crystal, space group, method, imaginary dielectric function ε2 (interband only) at 0.5 eV, imaginary dielectric function ε2 (interband only) at 0.75 eV, imaginary dielectric function ε2 (interband only) at 1 eV, imaginary dielectric function ε2 (interband only) at 1.25 eV, imaginary dielectric function ε2 (interband only) at 1.5 eV, imaginary dielectric function ε2 (interband only) at 2 eV
BaIrGe3, I4mm, DFT (r2SCAN), 41, 46, 37, 40, 29, 12